Computed values

Q: What does r2SCAN on r2SCAN+rVV10 geometries give for a C atom (in a molecule with no bond to the surface; bonded to 3 H and C; C-C 1.52 Å) of intact adsorbed (2,4-dimethylpentadienyl)(ethylcyclopentadienyl)ruthenium on amorphous SiO2 with 4.1 OH per nm² (coverage 0.69 per nm²) (remark: one small patch, and a learned potential made the glass; the surface is metastable, as it has a lower form)?
A: The Bader charge on C in the ground state is -0.01 e, the Bader charge of C with the core hole (hole charge included) is -1.10 e and the increase in the adsorbate's Bader electron population with the core hole (an overestimate of the charge transfer) is 0.04.